Crystal & Symmetry & Functional & net magnetic moment μ [Bohr magnetons per atom] \\
\hline
Sr3Si2N2 & P21/m, No. 11 & r2SCAN meta-GGA & 0.00 \\
W2NbHSe6 & Cm, No. 8 & optB86b-vdW & 0.00 \\
Sn3ZnCuP5 & C2, No. 5 & r2SCAN+rVV10 & 0.00 \\
AgAl2 & Cmcm & r2SCAN meta-GGA & 0.00 \\